Crystal, Space group, Method, Result
rhombohedral Ti2SnN, #160, DFT (r2SCAN), interband part of Im ε(ω) at a photon energy of 0.5 eV 49; interband part of Im ε(ω) at a photon energy of 0.75 eV 47; interband part of Im ε(ω) at a photon energy of 1 eV 32; interband part of Im ε(ω) at a photon energy of 1.25 eV 23; interband part of Im ε(ω) at a photon energy of 1.5 eV 18; interband part of Im ε(ω) at a photon energy of 2 eV 18
ScZrNi4In2, P-6m2, DFT (r2SCAN), interband part of Im ε(ω) at a photon energy of 3 eV 15; interband part of Im ε(ω) at a photon energy of 5 eV 7.5
cubic SrY12Ni6, #204, DFT (r2SCAN), interband part of Im ε(ω) at a photon energy of 0.5 eV 84; interband part of Im ε(ω) at a photon energy of 0.75 eV 45; interband part of Im ε(ω) at a photon energy of 1 eV 42; interband part of Im ε(ω) at a photon energy of 1.25 eV 28; interband part of Im ε(ω) at a photon energy of 1.5 eV 23; interband part of Im ε(ω) at a photon energy of 2 eV 21
tetragonal Nb2NiSn, #123, DFT (r2SCAN), interband part of Im ε(ω) at a photon energy of 0.5 eV 92; interband part of Im ε(ω) at a photon energy of 0.75 eV 43; interband part of Im ε(ω) at a photon energy of 1 eV 34; interband part of Im ε(ω) at a photon energy of 1.25 eV 29; interband part of Im ε(ω) at a photon energy of 1.5 eV 23; interband part of Im ε(ω) at a photon energy of 2 eV 16